[HSE06] AgKF₂ (space group P6₃/mmc, hexagonal): theoretical energy band gap = 3.59 eV
[HSE06] MgBeF4 (space group I41/a): theoretical energy band gap = 10.15 eV